{"formula": "lead tin sulfide PbSnS2", "sg": "R-3m, #166", "xc": "GGA-PBEsol", "remark": "doubtful: it includes the strain energy of another functional's geometry", "enthalpy of formation [eV/atom]": -0.49}
{"formula": "GaN", "case": "(10-10) film, about 8 Å thick, with In for the outermost Ga", "xc": "HSE06@PBE", "calculated minimum direct energy gap [eV]": 1.281}
{"formula": "sodium hexafluorobismuthate", "sg": "Fm-3m, #225", "case": "neutral missing Na atom (V_{Na}), 32-atom cell, from the pure elements", "xc": "GGA-PBEsol", "E_f [eV]": 7.54}
{"formula": "BiSbTe3", "sg": "Cm", "case": "sheet, 1 layer", "xc": "r²SCAN+D4", "directional harmonic mean hole mass ⟨1/m_h*⟩⁻¹ [m₀]": 0.446}
{"formula": "lithium tantalum niobium oxide Li2TaNbO6", "sg": "R-3, #148", "case": "(11-20) face, 10.3 Å film", "xc": "HSE06@PBE", "ionization potential [eV]": 8.19}
{"formula": "MgHgSi2S5O", "sg": "P1, #1", "xc": "WC", "enthalpy of formation [eV/atom]": -0.90}
{"formula": "Nb2O5", "case": "neutral Nb vacancy (5-fold site) in a sheet, 28-atom cell", "xc": "HSE", "remark": "doubtful", "conduction band minimum below the vacuum level [eV]": 8.93}
{"formula": "tantalum disilicide", "sg": "I4/mmm, #139", "xc": "revPBE", "density of electronic states g(E) within roughly 0.2 eV on either side of the Fermi level [states/eV per atom]": 0.274, "average Fermi velocity [10⁵ m/s]": 7.684}
{"formula": "tin lead sulfide Sn3PbS4", "sg": "Pm-3m, #221", "xc": "GGA-PBEsol", "average volume per atom [Å³/atom]": 24.0}
{"formula": "Nb2CSb MAX phase", "sg": "P63/mmc", "case": "(11-20) surface, 5.0 Å film", "xc": "r²SCAN+SOC", "remark": "doubtful: it includes the strain energy of another functional's geometry", "γ_surf [J m⁻²]": 1.84}
{"formula": "rock-salt SnTe", "sg": "Fm-3m", "case": "(001) surface, 12.6 Å film", "xc": "GGA-PBEsol", "γ_surf [J m⁻²]": 0.23}
{"formula": "δ′-dititanium nitride (110)", "sg": "I4_1/amd, #141", "case": "5.8 Å film", "xc": "GGA-PBE", "density of electronic states g(E) within roughly 0.2 eV on either side of the Fermi level [states/eV per atom]": 0.996}